MgNiPdAl (space group I4/mmm, tetragonal) by PBEsol → volume 13.9 Å³/atom